Simulation summary

Calculations on an O atom (bonded to 1 In and 2 Zn; 3.71 Å from the defect) at an O vacancy holding two H (charge 0; as two H on metals; the missing O was bonded to 2 In, 1 Ga and 1 Zn; nearest metals Zn at 2.0 Å, Ga at 2.4 Å, In at 2.5 Å, In at 2.5 Å and Ga at 3.3 Å) in low-density amorphous InGaZnO<sub>4</sub> (4.75 g/cm³) with r2SCAN meta-GGA (remark: such values missed their lab check; a learned potential made the glass) yield an oxygen-17 quadrupolar coupling C_Q of 4.56 MHz and an electric field gradient asymmetry parameter of 0.50.